Computed values

Formula  System  Functional  Remark  E_th (thermochemical, 0 K) [eV]
gas-phase dissociative ionization e⁻ + InMeBr2 → InMeBr⁺ + Br + 2 e⁻  -  PBE0-D3(BJ)//ωB97X-D3(BJ)  not checked against measurements  10.22
gas-phase dissociative ionization e⁻ + GaMe2(OEt) → GaMe(OEt) + CH3⁺ + 2 e⁻  -  B2GP-PLYP-D3(BJ)//ωB97X-D3(BJ)  not checked against measurements  12.91
the gas-phase dissociative ionization e⁻ + SnH2Ph → SnH2 + Ph⁺ + 2 e⁻  -  B2GP-PLYP-D3(BJ)//ωB97X-D3(BJ)  not checked against measurements  10.39
reaction Y(SiH3)3(g) + e⁻ → Y(SiH3)2(g) + SiH3⁻(g)  -  B2GP-PLYP-D3(BJ)//ωB97X-D3(BJ)  not checked against measurements  1.11
MoCl3 + Cl⁻ channel of DEA to gaseous MoCl4  -  CCSD(T)//ωB97X-D3(BJ)  not checked against measurements  -0.19
the gas-phase dissociative ionization e⁻ + c-C4H2F4 → C4H2F3⁺ (SMILES F[C]1C=CC1(F)F) + F + 2 e⁻  parent molecule: 3,3,4,4-tetrafluorocyclobutene  r2SCAN-D4//ωB97X-D3(BJ)  -  12.71
electron-impact ion-pair formation from gas-phase GeH2(SiH3) giving rearranged GeH(SiH3)⁺ and H⁻  -  r2SCAN-D4//ωB97X-D3(BJ)  not checked against measurements  10.01
the gas-phase ion-pair formation e⁻ + AlF3(CO) → AlF2(CO)⁺ + F⁻ + e⁻  -  ωB97M-V//ωB97X-D3(BJ)  not checked against measurements  10.88
electron-impact cracking of InCl(NH2) gas to In(NH2)⁺ + Cl + 2e⁻  -  r2SCAN-D4//ωB97X-D3(BJ)  not checked against measurements  10.33
the gas-phase dissociative ionization e⁻ + RuBr(CO)3 → RuBr(CO)2 + CO⁺ + 2 e⁻  -  r2SCAN-D4//ωB97X-D3(BJ)  not checked against measurements  15.18
gas-phase ion-pair formation e⁻ + CH3CO → CH2=C=O⁺ + H⁻ + e⁻  parent molecule: acetyl radical  PBE0-D3(BJ)//ωB97X-D3(BJ)  not checked against measurements  10.73
gas-phase dissociative ionization e⁻ + HfEtCl2 → HfCl2⁺ + C2H5 + 2 e⁻  -  ωB97M-V//ωB97X-D3(BJ)  not checked against measurements  10.45
the gas-phase dissociative ionization e⁻ + GeOF → GeF + O⁺ + 2 e⁻  -  ωB97M-V//ωB97X-D3(BJ)  not checked against measurements  17.73
CrO2(NH2) + Cl⁻ channel of DEA to gaseous CrO2Cl(NH2)  -  PBE0-D3(BJ)//ωB97X-D3(BJ)  not checked against measurements; the double hybrid and the other functionals disagree  -0.50
electron-induced heterolytic cleavage RuI(CO)3 → Ru(CO)3⁺ + I⁻ in the gas phase  -  B2GP-PLYP-D3(BJ)//ωB97X-D3(BJ)  not checked against measurements  7.22
CF2ICF2 + I⁻ channel of DEA to gaseous CF2ICF2I  parent molecule: tetrafluoro-1,2-diiodoethane  r2SCAN-D4//ωB97X-D3(BJ)  not checked against measurements  -0.99
the gas-phase dissociative electron attachment e⁻ + SiMe3(OCH2CF3) → SiMe2(OCH2CF3)⁻ + CH3  -  B2GP-PLYP-D3(BJ)//ωB97X-D3(BJ)  not checked against measurements  2.62
the gas-phase dissociative electron attachment e⁻ + AsO(OH) → AsO⁻ + OH  -  PBE0-D3(BJ)//ωB97X-D3(BJ)  not checked against measurements  2.45
gas-phase dissociative electron attachment e⁻ + AuMe(PF3) → AuMe⁻ + PF3  -  r2SCAN-D4//ωB97X-D3(BJ)  not checked against measurements  0.94
gas-phase dissociative electron attachment e⁻ + BMe2(AsH3) → BMe(AsH3)⁻ + CH3  -  CCSD(T)//ωB97X-D3(BJ)  not checked against measurements; the neutral has a lower form  3.37
electron-impact cracking of InHBr2 gas to InHBr⁺ + Br + 2e⁻  -  PBE0-D3(BJ)//ωB97X-D3(BJ)  not checked against measurements  10.64
the gas-phase ion-pair formation e⁻ + NiF2 → NiF⁺ + F⁻ + e⁻  -  ωB97M-V//ωB97X-D3(BJ)  not checked against measurements  10.91
the gas-phase dissociative ionization e⁻ + ZnCpCl → ZnCp + Cl⁺ + 2 e⁻  -  B2GP-PLYP-D3(BJ)//ωB97X-D3(BJ)  not checked against measurements  17.18
the gas-phase dissociative electron attachment e⁻ + HfCl(NH2) → Hf(NH2) + Cl⁻  -  B2GP-PLYP-D3(BJ)//ωB97X-D3(BJ)  not checked against measurements; the spin-orbit correction may lower a closed shell slightly too much  1.75